First-principles data

Within HSE06, the Vac_O–N_O center in hexagonal La2O3 (P-3m1) (remark: a level of N_O–v_O may be missing; shallow levels aren't counted) is found to have a lowest charge at which the defect is stable of -3 e.

Within r2SCAN with HSE06 band edges, the point defect O_i in Ba3Nb2O2(PO4)4 (P-1) (remark: further charges may be stable) is found to have a (3+/+) charge transition level above the VBM of 0.45 eV, a (3+/+) charge transition level below the CBM of 4.45 eV, a (+/0) charge transition level above the VBM of 1.25 eV, a (+/0) charge transition level below the CBM of 3.64 eV, a (0/2-) charge transition level above the VBM of 3.11 eV and a (0/2-) charge transition level below the CBM of 1.78 eV.